Y6ZnTe3S2 [C2/m], substitutional Cl impurity at the S site, 1 in every 6 substituted | r2SCAN meta-GGA | substitution energy 1.51 eV
Sr2PbO4-type Cd2SnO4, substitutional Se impurity at the Cd site, 1 in every 8 substituted | PET-OMat-S (machine-learned potential) | substitution energy 3.12 eV
YCuOSe [P4/nmm], Li substituting for Cu, 1 in 8 | DFT (PBEsol) | substitution energy -1.78 eV
ordered SrSi0.25Ge0.75 [Pmm2], substitutional Ga impurity at the Ge site (site 1 of 3), 1 in every 12 substituted | DFT (PBEsol) | substitution energy 0.31 eV
In4NPAs2 [Pm], substitutional O impurity at the P site, 1 in every 4 substituted | r²SCAN+D4 | substitution energy -1.79 eV
WAs2 [C2/m], Se substituting for W, 1 in 12 | r²SCAN+SOC (remark: doubtful: it includes the strain energy of another functional's geometry) | substitution energy 2.38 eV
B2 TiRu, substitutional Y impurity at the Ti site, 1 in every 16 substituted | BEEF-vdW (remark: doubtful: it includes the strain energy of another functional's geometry) | substitution energy 1.57 eV
HfAu5Zn4 [P4/mmm], substitutional Hg impurity at the Zn site (site 1 of 2), 1 in every 16 substituted | r2SCAN meta-GGA | substitution energy 0.78 eV
BaSr2Pd [Cmcm], substitutional Ca impurity at the Sr site, 1 in every 12 substituted | DFT-LDA (remark: doubtful: it includes the strain energy of another functional's geometry) | substitution energy 0.13 eV
CdC2O4 [P2_1/c], substitutional Ge impurity at the C site, 1 in every 8 substituted | PET-OMat-S+D3(BJ) (machine-learned potential) | substitution energy 0.87 eV
HfSTe [P-3m1], substitutional I impurity at the Te site, 1 in every 8 substituted | optB88-vdW (remark: doubtful: it includes the strain energy of another functional's geometry) | substitution energy -0.41 eV
Cd3S2Te [Fdd2], substitutional I impurity at the S site (site 3 of 3), 1 in every 8 substituted | r²SCAN+D3(BJ) (remark: doubtful: it includes the strain energy of another functional's geometry) | substitution energy 1.43 eV
AlN, substitutional Sb impurity at the Al site, 1 in every 36 substituted | DFT-LDA (remark: doubtful: it includes the strain energy of another functional's geometry) | substitution energy 6.76 eV
pyrochlore Ca2Nb2O7, substitutional Ba impurity at the Nb site, 1 in every 8 substituted | r2SCAN meta-GGA | substitution energy 8.14 eV
Nb3N [Pnma], substitutional Zr impurity at the Nb site (14-fold site), 1 in every 24 substituted | DFT (PBEsol) | substitution energy -0.33 eV
Ga6P5Sb [Cm], substitutional Pb impurity at the Ga site (site 1 of 4), 1 in every 18 substituted | PBEsol+D3(BJ) (remark: doubtful: it includes the strain energy of another functional's geometry) | substitution energy 1.63 eV
Ga4Al4Te3Se5 [P3m1], As substituting for Te (site 1 of 3), 1 in 9 | rVV10 (remark: doubtful) | substitution energy 0.77 eV
PtS [P4_2/m], substitutional W impurity at the Pt site (site 3 of 3), 1 in every 16 substituted | MACE-MPA-0 (machine-learned potential) | substitution energy 1.81 eV
rock-salt PbSe, substitutional Pd impurity at the Pb site, 1 in every 16 substituted | SOGGA (remark: doubtful: it includes the strain energy of another functional's geometry) | substitution energy 2.12 eV
TaWS4 [R3m], substitutional P impurity at the S site (site 4 of 4), 1 in every 16 substituted | DFT-LDA (remark: doubtful: it includes the strain energy of another functional's geometry) | substitution energy 2.23 eV
Zr5Ga2Sb [Fmmm], substitutional Ge impurity at the Sb site, 1 in every 4 substituted | HSE06 hybrid DFT | substitution energy 0.49 eV
SnSi3C2Ge2 [Pm], substitutional Nb impurity at the Sn site (site 1 of 2), 1 in every 4 substituted | r2SCAN meta-GGA | substitution energy 0.41 eV
BaNiCu2 [R-3m], substitutional Zn impurity at the Cu site, 1 in every 16 substituted | r2SCAN meta-GGA | substitution energy -0.38 eV
Sc3Pt2Au [P4/mmm], substitutional Cu impurity at the Pt site, 1 in every 8 substituted | PET-OMAD-S (machine-learned potential) | substitution energy 1.67 eV
Ti4O7 [P-1], V substituting for Ti (site 4 of 4), 1 in 16 | HSE06 hybrid DFT (remark: doubtful: the cell isn't fully relaxed) | substitution energy -0.04 eV
HfNb2C3 [P-3m1], substitutional Mo impurity at the Nb site, 1 in every 8 substituted | r2SCAN meta-GGA | substitution energy 1.53 eV
SrPb2Ti3O9 [Pm], substitutional Zr impurity at the Ti site (site 2 of 3), 1 in every 6 substituted | PET-OMAD-S (machine-learned potential) | substitution energy -0.62 eV
NbW3S6Se2 [Imm2], substitutional As impurity at the Se site, 1 in every 4 substituted | HSE06+D3(BJ) | substitution energy 1.87 eV
NbRhNi4 [F-43m], substitutional Ta impurity at the Nb site, 1 in every 4 substituted | vdW-DF (remark: doubtful: it includes the strain energy of another functional's geometry) | substitution energy -0.16 eV
CsLiCdTe2 [I-4m2], substitutional Rb impurity at the Cs site, 1 in every 9 substituted | r2SCAN meta-GGA | substitution energy 0.20 eV
CaAsSe3 [P1], Sb substituting for Se (site 4 of 6), 1 in 18 | MS-PBEl (remark: doubtful: it includes the strain energy of another functional's geometry) | substitution energy 1.46 eV
NbW2S3Se3 [P3m1], substitutional Sb impurity at the Nb site, 1 in every 4 substituted | r²SCAN+D3(BJ) | substitution energy 4.81 eV